DFT results

Ni<sub>15</sub>AlSn<sub>4</sub> in P4/mmm by r²SCAN -> ΔH<sub>f</sub> -0.18 eV atom⁻¹
V<sub>3</sub>Fe<sub>5</sub> in Im-3m by r²SCAN -> plasma energy ħω_p 3.92 eV, rms Fermi velocity ⟨v_F²⟩^(1/2) 3.36 ×10⁵ m/s, ρλ 11.2 ×10⁻¹⁶ Ω m², degree of transport spin polarisation 50 %
RbLaSiTe<sub>4</sub> in P2<sub>1</sub>/m by r2SCAN+rVV10 -> tellurium 5s occupation number per atom 1.8, normalized first moment of the occupied Te 5s projected density of states about the VBM -10.55 eV, tellurium 5p occupation number per atom 4.5, normalized first moment of the occupied Te 5p projected density of states about the VBM -2.00 eV
ZrPd<sub>7</sub> in Fm-3m by r²SCAN -> Im ε<sub>inter</sub> at ħω = 0.5 eV 134, Im ε<sub>inter</sub> at ħω = 0.75 eV 66, Im ε<sub>inter</sub> at ħω = 1 eV 38, Im ε<sub>inter</sub> at ħω = 1.25 eV 26, Im ε<sub>inter</sub> at ħω = 1.5 eV 19, Im ε<sub>inter</sub> at ħω = 2 eV 22
HfSbTe in Immm by r2SCAN+rVV10 -> average atomic basin volume of hafnium from Bader analysis 15.0 Å3, average atomic basin volume of antimony from Bader analysis 28.6 Å3, average atomic basin volume of tellurium from Bader analysis 31.6 Å3
Li<sub>2</sub>SbSe<sub>3</sub> in C2/m by r²SCAN -> total DOS at the Fermi energy calculated with SOC 0.28 per eV per atom
MgCr<sub>2</sub>O<sub>6</sub> in C2/m by r2SCAN+U -> average chromium spin moment with its induced spin polarisation included 1 μ_B
Dy<sub>5</sub>Ru<sub>19</sub>P<sub>12</sub> in P-62m by r²SCAN -> resistivity–mean free path product along the worst axis 71.6 ×10⁻¹⁶ Ω m²